amorphous Sn51Ge29W20 oxide by r²SCAN with HSE06's shift (remark: a learned potential made the glass) → theoretical Tauc optical gap 3.62 eV, n at 633 nm 1.946
glassy Ge₇Sb₃₅Se₅₈ by r²SCAN with HSE06's shift (remark: a learned potential made the glass; this method failed a lab check: Tauc gap, between like materials) → theoretical Tauc optical gap 1.34 eV
glassy La₀.₅Zr₀.₃₆Ta₀.₁₄O₁.₈₂ by r²SCAN with HSE06's shift (remark: a learned potential made the glass) → theoretical Tauc optical gap 5.14 eV, n at 633 nm 2.102
glassy Si₀.₅B₀.₄₅Al₀.₀₅O₁.₇₅ by r²SCAN with HSE06's shift (remark: a learned potential made the glass) → theoretical Tauc optical gap 8.05 eV, n at 633 nm 1.479
amorphous Si25Sb15Se60 by r²SCAN with HSE06's shift (remark: a learned potential made the glass; this method failed a lab check: Tauc gap, between like materials) → theoretical Tauc optical gap 1.79 eV
glassy Nb₀.₈₁W₀.₁₉O₂.₅₉₅ by r²SCAN with HSE06's shift (remark: a learned potential made the glass) → theoretical Tauc optical gap 4.02 eV
amorphous Al51Hf25Zr24 oxide by r²SCAN with HSE06's shift (remark: a learned potential made the glass) → theoretical Tauc optical gap 5.46 eV, n at 633 nm 1.948
glassy Si₀.₅₇Al₀.₃Y₀.₁₃OxNy (N/(N+O) = 0.3) by r²SCAN with HSE06's shift (remark: a learned potential made the glass) → theoretical Tauc optical gap 5.08 eV, n at 633 nm 1.773
glassy P₈Se₉₂ by r²SCAN with HSE06's shift (remark: a learned potential made the glass; this method failed a lab check: Tauc gap, between like materials) → theoretical Tauc optical gap 1.50 eV
glassy Si₀.₈₆Mg₀.₁₄OxNy (N/(N+O) = 0.25) by r²SCAN with HSE06's shift (remark: a learned potential made the glass) → theoretical Tauc optical gap 5.77 eV, n at 633 nm 1.647
glassy Si₀.₇Al₀.₂Ca₀.₁O₁.₈ by r²SCAN with HSE06's shift (remark: a learned potential made the glass) → theoretical Tauc optical gap 7.10 eV, n at 633 nm 1.517
glassy La₀.₃₉Ta₀.₃₂Ti₀.₁₈Hf₀.₁₁O₁.₉₆₅ by r²SCAN with HSE06's shift (remark: a learned potential made the glass) → theoretical Tauc optical gap 4.70 eV, n at 633 nm 2.096
glassy As₀.₅Te₀.₄Sb₀.₁ by r²SCAN with HSE06's shift (remark: a learned potential made the glass; this method failed a lab check: Tauc gap, between like materials) → theoretical Tauc optical gap 0.667 eV
glassy Zn₀.₇₄Si₀.₁₄W₀.₁₂O₁.₃₈ by r²SCAN with HSE06's shift (remark: a learned potential made the glass) → theoretical Tauc optical gap 3.78 eV, n at 633 nm 1.932
amorphous Ge11Se45Te44 by r²SCAN with HSE06's shift (remark: a learned potential made the glass; this method failed a lab check: Tauc gap, between like materials) → theoretical Tauc optical gap 0.863 eV
glassy Zr₀.₅₅Bi₀.₄₅O₁.₇₇₅ by r²SCAN with HSE06's shift (remark: a learned potential made the glass) → theoretical Tauc optical gap 3.62 eV, n at 633 nm 2.320